Computed values

TASK predicts that orthorhombic CaMn₄P₄Sr (Cmmm, #65) has a net moment of 1.22 μB/atom.

PBEsol gives hexagonal CN₄Ta₃Ti₂ (P-6m2, #187) a net moment of 0.04 μB/atom.